SCAN predicts that trigonal InAl3As2Sb2 (11-20) [P3m1, trigonal] (t_film = 10.6 Å) (remark: doubtful: it includes the strain energy of another functional's geometry) has a surface energy γ of 0.5 J/m².

vdW-DF-cx predicts that the (100) surface plane of orthorhombic AgAl3 intermetallic [Pmmn, orthorhombic] (t_film = 4.4 Å) (remark: doubtful) has a work function φ of 4.1 eV.

HISS predicts that the (101) surface plane of tetragonal Ta3IrRh2 intermetallic [P4/mmm, tetragonal] (t_film = 11.0 Å) has a work function φ of 4.3 eV.

BEEF-vdW predicts that orthorhombic BeAg2GeTe4 [Fmm2, orthorhombic] has a volume of 30 Å3/atom.

PBEsol predicts that a neutral Al-on-Ni antisite defect (Al_{Ni}) in tetragonal VNi2Al intermetallic [P4/mmm, tetragonal] (relative to the pure elements, supercell of 32 atoms) has an energy of formation of 0.9 eV.

PBEsol gives the (11-20) surface of CaMg2AsSb [P3m1] (11.2 Å film) an E_vac − E_CBM of 3.5 eV.

r2SCAN predicts that As-site Si (Si_{As}) in orthorhombic CuAsSe [Pnma, orthorhombic] (on 1 of 8 sublattice sites) has a substitutional energy of -0.1 eV.

GAM predicts that a neutral Ti-site vacancy (V_{Ti}) (site 5 of 5) in trigonal WTi5C4Si2 [P3m1, trigonal] (48-site supercell) has a density of states N(E) averaged over approximately E_F ± 0.4 eV of 0.328 states/eV per atom.

r²SCAN+rVV10 gives a neutral Ga-site vacancy (V_{Ga}) in triclinic CuGaCl2I2 [P1, triclinic] (relative to the pure elements, supercell of 36 atoms) (remark: doubtful: it includes the strain energy of another functional's geometry) an energy of formation of 3.9 eV.

PBEsol gives a neutral O interstitial in Zn6SSe5 [Pmm2] (24-atom cell, from the pure elements) an energy of formation of 0.0 eV.

MVS predicts that the (100) surface plane of monoclinic Ta5Mo intermetallic [C2/m, monoclinic] (t_film = 14.7 Å) has a density of states N(E) averaged over approximately E_F ± 0.2 eV of 0.721 states/eV per atom.

optB86b-vdW gives the (110) surface of AgAt [F-43m] (9.4 Å film) an E_vac − E_CBM of 4.2 eV.

r²SCAN+rVV10 gives Mo-site Pd (Pd_{Mo}) in molybdite (MoO3) (x_Pd = 25%) a calculated electronic gap between occupied and empty levels of 0.000 eV.

r2SCAN gives Zr substituting for Sn in NiAs-type IrSn [P63/mmc] (6.25% Zr) a length of lattice vector a of 3.996 Å, a lattice constant c of 5.632 Å, a mean distance between the dopant and its 6 nearest neighbours of 2.745 Å and a per-atom volume change ΔV/V_0 of 0.324 %.

PET-MAD-S 1.6 (machine-learned potential) predicts that a neutral Pd-site vacancy (V_{Pd}) (next to 1 Al, 2 In and 9 Pd) in triclinic Pd8InAl2 intermetallic [P-1, triclinic] (relative to the pure elements, supercell of 33 atoms) has an energy of formation of 1.4 eV.

HSE06 gives the (100) surface of Ba2Ag3Se2S2 [I4/mmm] (4.8 Å film) a density of states N(E) averaged over approximately E_F ± 0.2 eV of 0.251 states/eV per atom.

HSE06 gives orthorhombic sodium oxide NaO (100) [Immm, orthorhombic] (t_film = 12.5 Å) an E_vac − E_CBM of 1.1 eV.

r2SCAN predicts that a neutral Te-site vacancy (V_{Te}) (site 2 of 2) in rhombohedral manganese titanium chromium telluride Mn2TiCrTe6 [R3, rhombohedral] (30-site supercell) has a density of states N(E) averaged over approximately E_F ± 0.4 eV of 0.457 states/eV per atom, a spin polarization near E_F of 25.96 %, a net μ_spin per cell of 8.838 μB and a maximum atom-resolved spin moment of 4.327 μB.

HSE06 gives triclinic BeAg2SiTe3Se [P1, triclinic] a strong-absorption edge at α = 10 × 10⁴ cm⁻¹ of 2.678 eV, a 589 nm reflectivity of 25.90 %, a real refractive index (589 nm) of 3.073, an extinction coefficient k at 589 nm of 0.011, a real refractive index (193 nm) of 2.048 and an extinction coefficient k at 193 nm of 1.988.

r2SCAN gives ZnInAsTe [R3m] a heat of formation of -0.5 eV atom⁻¹.

PBEsol gives the (100) surface plane of tetragonal Ti3Sn intermetallic [I4/mmm, tetragonal] (t_film = 8.0 Å) a density of states N(E) averaged over approximately E_F ± 0.2 eV of 1.195 states/eV per atom.

EAM (force field) gives the (001) surface plane of triclinic Ag7Cu2 intermetallic [P-1, triclinic] (t_film = 12.0 Å) a surface energy γ of 1.3 J/m².

HSE06 predicts that the (010) surface of CaRh2B2 [Fddd] (4.6 Å film) has a density of states N(E) averaged over approximately E_F ± 0.2 eV of 0.320 states/eV per atom.

r2SCAN predicts that the (10-10) surface of CsIBr2 [R-3m] (7.4 Å film) has a surface energy γ of 0.1 J/m².